According to RPBE, VMo2Si6 [#69] (+3% biaxial strain in the (100) plane, other dimensions held) has a DOS near E_F (about ±0.2 eV) of 0.371 states/eV per atom.
According to PBE, SnReTe4 [#10] has a DOS near E_F (about ±0.2 eV) of 0.471 states/eV per atom.